r²SCAN predicts that La2 Na1 O6 Pa1 (space group R3) has a calculated E_g^dir (with SOC) of 3.65 eV.
r2SCAN+rVV10 gives C11H8Cl2N2OS (space group P-1) an occupation n_2p per N atom of 3.6, a centroid of the occupied N 2p PDOS (E_VBM = 0) of -5.01 eV, an occupation n_3p per S atom of 3.7, a centroid of the occupied S 3p PDOS (E_VBM = 0) of -3.44 eV, an occupation n_3p per Cl atom of 5.1 and a centroid of the occupied Cl 3p PDOS (E_VBM = 0) of -3.31 eV.
r²SCAN predicts that Ge2 Mg1 Pd1 Sr1 (space group I-4m2) has an average volume of strontium atoms by Bader partitioning of 18.7 Å³, an average volume of magnesium atoms by Bader partitioning of 6.3 Å³, an average volume of palladium atoms by Bader partitioning of 24.8 Å³ and an average volume of germanium atoms by Bader partitioning of 27.0 Å³.
r2SCAN+rVV10 gives Br1 Cd1 H1 Se1 (space group C2/m) a ⟨q_Bader⟩(Cd) of 0.91 e, a ⟨q_Bader⟩(H) of -0.07 e, a ⟨q_Bader⟩(Se) of -0.27 e and a ⟨q_Bader⟩(Br) of -0.57 e.
r²SCAN gives Cr2Pt9Au (space group P4/mmm) an average volume of chromium atoms by Bader partitioning of 9.4 Å³, an average volume of platinum atoms by Bader partitioning of 16.4 Å³ and an average volume of gold atoms by Bader partitioning of 15.7 Å³.
r²SCAN predicts that CrPd6Al (space group Cmmm) has a bulk elastic modulus of 172 GPa.
r²SCAN predicts that La6ScIn5 (space group P2/m) has a ⟨q_Bader⟩(La) of 0.99 e, a ⟨q_Bader⟩(Sc) of 0.64 e and a ⟨q_Bader⟩(In) of -1.31 e.
r²SCAN gives Mo15 S19 (space group P6_3/m) a Mo 4d contribution to N(E_F) in states per eV per Mo atom of 0.80 and a S 3p contribution to N(E_F) in states per eV per S atom of 0.27.